DFT results

[DFT-LDA] HfO2 [P42/nmc], +0.75% biaxial strain in the (001) plane: calculated band gap = 4.40 eV [measured: HfO2 (phase not stated): band gap 5.6 eV (approximate, gate dielectric)]
[PBE0] TiO2 [P3221, trigonal], +1.6% biaxial strain in (0001), no Poisson relaxation: calculated band gap = 5.66 eV [measured: unstrained TiO2 (phase not stated): band gap 3.0 eV (bulk)]